Calculated properties

With DFT (r2SCAN), we obtain for hexagonal ScCuGe in #189 a shear modulus μ of 75 GPa and a modulus of elasticity in tension of 185 GPa. Experimentally, Ti0.5Nb0.5 (alloy, β, Im-3m) has a Young's modulus of 85 GPa (polycrystal, annealed 800 °C, water quenched). With DFT (PBE), we obtain for cubic TiNb in #227 a shear modulus μ of 22 GPa and a modulus of elasticity in tension of 62 GPa. As measured, B2O3 (amorphous) has a Young's modulus of 17 GPa. As measured, B2O3 (amorphous, glass) has a shear modulus of 6.55 GPa (298 K). Calculations on orthorhombic boron oxide in #63 (no spin) with r2SCAN+rVV10 yield a shear modulus μ of 47.3 GPa and a modulus of elasticity in tension of 113 GPa. Calculations on rhombohedral Sc3Pt4In in #166 with DFT (r2SCAN) yield a shear modulus μ of 31 GPa and a modulus of elasticity in tension of 88 GPa. Experimentally, CrN (Fm-3m) has a Young's modulus of 400 GPa (298 K). Calculations on hexagonal chromium nitride in #194 with DFT (PBE) yield a shear modulus μ of 231 GPa and a modulus of elasticity in tension of 540 GPa. With DFT (r2SCAN), we obtain for orthorhombic HfZr2O2 in #38 a shear modulus μ of 96.9 GPa and a modulus of elasticity in tension of 243 GPa. Experiment gives WN (phase not stated) a Young's modulus of 390 GPa (single crystal). With DFT (r2SCAN), we obtain for δ-tungsten mononitride a shear modulus μ of 175.2 GPa and a modulus of elasticity in tension of 459 GPa. With DFT (r2SCAN), we obtain for tetragonal Li2BeZnSb2 in #122 a shear modulus μ of 43.5 GPa and a modulus of elasticity in tension of 103 GPa. Calculations on monoclinic MnCoP8 in #5 with r2SCAN+rVV10 yield a shear modulus μ of 118.9 GPa and a modulus of elasticity in tension of 280 GPa. With r2SCAN+rVV10, we obtain for hexagonal Gd2NiSiI in #186 a shear modulus μ of 41.9 GPa and a modulus of elasticity in tension of 104 GPa. With DFT (r2SCAN), we obtain for tetragonal Pd5Be2Tl in #123 a shear modulus μ of 53 GPa and a modulus of elasticity in tension of 144 GPa. Calculations on orthorhombic Sc3Au4Zn2 in #38 with DFT (r2SCAN) yield a shear modulus μ of 29 GPa and a modulus of elasticity in tension of 80 GPa.